Computed values

crystal & space group & method & electric field gradient Vzz at the Al site [10²¹ V/m²] & aluminum quadrupole asymmetry parameter & CQ(²⁷Al) [MHz] \\
\hline
Ba₃Ir₃Al₂ intermetallic & No. 189 & DFT (r2SCAN) & 4.63 & 0.00 & 16.41 \\